DFT results

| formula | system | theory | remark | closest In-Mo separation at the solute atom [Å] | In solute charge from Bader analysis [e] | μ_Hirshfeld(In solute) [Bohr magnetons] | In solute Voronoi volume [Å3] |
|---|---|---|---|---|---|---|---|
| In at the coincidence boundary between Mo (110) and 3C-SiC (111) terminated by Si | preferred site, area per solute 0.84 nm², surface cell ratio 6:5, relative rotation 19.5°, residual SiC strain 2.3% / 0.2% | r2SCAN | an idealized interface, with no sites tried inside the SiC | 2.75 | -0.12 | 0.00 | 16.9 |